## monoclinic ZrO2, complex formed by C replacing O and Sr replacing Zr, charge +1, spin 1/2, on the O site with 3 Zr at a mean 2.09 Å, about C1 symmetry, nucleus: Sr with 6 O at 2.31 to 2.44 Å and 1 C at 2.54 Å, part of the defect, 2.54 Å from the atom with the most spin
DD-PBE0 on HSE06 geometries results
remark: this charge is never the stable one; the isotropic part lacks core polarization
isotropic ⁸⁷Sr hyperfine coupling constant: 2.31 MHz
⁸⁷Sr anisotropic hyperfine coupling b (A∥ = a + 2b): -0.96 MHz

## reaction Rh(acac)(cod)* → Rh(CH3C(O)CHC(CH2)O)(cod)* + H* on Rh(211) precovered with 11.2 B per nm², 1.78 nm² cell, acac: acetylacetonate, cod: 1,5-cyclooctadiene
RPBE//rev-vdW-DF2 results
remark: the surface itself rearranges; the clean surface was searched harder than the layer; it binds differently on the clean surface
E_TS(covered) − E_TS(clean), both relative to the gas phase: 0.33 eV

## Ir (Fm-3m), As randomly substituted for Ir, concentration of 2.9 per 100 host sites
DFT-PBEsol results
typical nearest-neighbour As–As separation: 4.51 Å
typical shortest As–Ir distance for each As atom: 2.68 Å
typical nearest-neighbour Ir–Ir separation: 2.70 Å

## hafnon (HfSiO4), F replacing O, spin state with total moment 1 μB for defect charge 0 and 0 μB for defect charge -1
DD-r2SCAN results
remark: one charge is never the lowest (negative U); such values missed their lab check
structural relaxation energy of the q = 0 state from the atomic positions of the q = -1 state: 1.98 eV
Huang–Rhys factor in charge state 0, starting from the geometry of charge state -1: 41
effective harmonic phonon energy of the q = 0 potential energy curve in the 0/-1 configuration coordinate diagram: 44 meV
structural relaxation energy of the q = -1 state from the atomic positions of the q = 0 state: 2.03 eV
Huang–Rhys factor in charge state -1, starting from the geometry of charge state 0: 34
effective harmonic phonon energy of the q = -1 potential energy curve in the 0/-1 configuration coordinate diagram: 56 meV